{"formula": "Mg8S4Se3Te", "sg": "P3m1, no. 156", "xc": "HSE06@PBE", "calculated energy gap [eV]": 2.0}
{"formula": "SnCuO2", "sg": "P4mm", "xc": "r²SCAN", "density of states N(E) averaged over approximately EF ± 0.2 eV [states/eV per atom]": 0.311, "average Fermi velocity [10⁵ m/s]": 4.204}